When Co2Pt2Ni3 (#160) is calculated with EAM (force field), the bulk modulus B0 is 184 GPa.
When Sc5Fe (#2) is calculated with PET-OMat-S (machine-learned potential), the bulk modulus B0 is 56 GPa.